| Formula | System | Theory | Cleavage energy [J/m²] |
|---|---|---|---|
| rhombohedral BN | 2D sheet, 2 layers | rVV10 | 0.45 |